{"formula": "indium", "sg": "Im3̄m, #229", "case": "substitutional silver atom (AgIn), on 1 of 32 sublattice sites", "xc": "DFT (PBE)", "remark": "doubtful: the k-mesh, or the interpolation on it, may be too coarse", "density of states within about 0.4 eV of the Fermi level [states/eV per atom]": 0.505}
{"formula": "iron monoaluminide", "case": "(110) surface slab, ≈8 Å thick, Al → Ti substitution at the outermost Al sites", "xc": "DFT (LDA)", "work function [eV]": 4.66}
{"formula": "ordered Ge₂.₅Si₀.₅N₄", "sg": "I4̄, #82", "xc": "DFT (PBE)", "lattice constant a [Å]": 6.854, "lattice constant c [Å]": 6.793}
{"formula": "CsKSiF6", "sg": "F-43m", "case": "(110) surface, 9.1 Å film", "xc": "DFT (PBEsol)", "mean distance to the nearest neighbour [Å]": 1.964, "distance between the film's outermost nuclei [Å]": 8.195, "shortest distance between two atoms [Å]": 1.688}
{"formula": "Al2PSb", "sg": "P-4m2", "case": "neutral Sb-on-P antisite, 32-atom cell, from the pure elements", "xc": "LAK", "remark": "doubtful: it includes the strain energy of another functional's geometry", "formation energy [eV]": 0.90}
{"formula": "ordered AlSe₀.₅S₀.₅", "sg": "P6̄m2, #187", "case": "neutral selenium self-interstitial (Seᵢ), 32-atom supercell", "xc": "PBE+D3(BJ)", "largest shift of a host atom [Å]": 0.873}
{"formula": "scotlandite (lead sulfite)", "xc": "DFT (PBE)", "mean distance from Pb to its 9 nearest neighbours [Å]": 2.786}
{"formula": "Ga4Sb3As", "sg": "P-43m", "xc": "DFT (PBEsol)", "density [g/cm³]": 5.518, "mean distance to the nearest neighbour [Å]": 2.554, "lattice constant a [Å]": 6.004, "mean distance from As to its 4 nearest neighbours [Å]": 2.506, "mean distance from Sb to its 4 nearest neighbours [Å]": 2.632}
{"formula": "YScIn2N4", "sg": "Cm", "case": "(010) surface, 8.3 Å film", "xc": "DFT (r2SCAN)", "electron affinity [eV]": 3.65}
{"formula": "ordered ZnS₀.₇₅Se₀.₂₅", "sg": "P3m1, #156", "case": "(112̄0)-oriented surface, film thickness 5.7 Å", "xc": "HSE06@PBE", "ionization potential [eV]": 6.83}
{"formula": "ordered In₀.₅Al₀.₅N", "sg": "R3̄m, #166", "case": "neutral indium monovacancy (VIn), biaxially strained by -0.5% in the (0001) plane (ordered-cell indices), supercell of 28 atoms, chemical potentials of the pure elements", "xc": "MACE-MPA-0 (machine-learned potential)", "formation energy [eV]": 1.30}
{"formula": "C1b MnPtSb", "case": "substitutional tin impurity at the antimony site (SnSb), on 1 of 8 sublattice sites", "xc": "DFT (PBE)", "substitution energy [eV]": 0.01}
{"formula": "InAlO₃", "sg": "R3c, #161", "xc": "PBE+D3", "hole mass (harmonic mean over directions) [m_e]": 3.007}
{"formula": "VSnSe₄", "sg": "P2/m, #10", "case": "two-dimensional structure, 1-layer slab", "xc": "PBE+D3(BJ)", "density of states within about 0.2 eV of the Fermi level [states/eV per atom]": 0.495, "spin polarisation near the Fermi level [%]": 65.59}
{"formula": "Ta₄RuNi", "sg": "I422, #97", "case": "(100)-oriented surface, film thickness 6.3 Å", "xc": "DFT (PBE)", "mean distance to the nearest neighbour [Å]": 2.564, "distance between the film's outermost nuclei [Å]": 4.401, "shortest distance between two atoms [Å]": 2.512}
{"formula": "AlGa3F12", "sg": "Im-3m", "xc": "PBE+D3(BJ)", "remark": "doubtful: it includes the strain energy of another functional's geometry", "energy of mixing from AlF3 and GaF3 in the Pm-3m structure [meV/atom]": 8.702}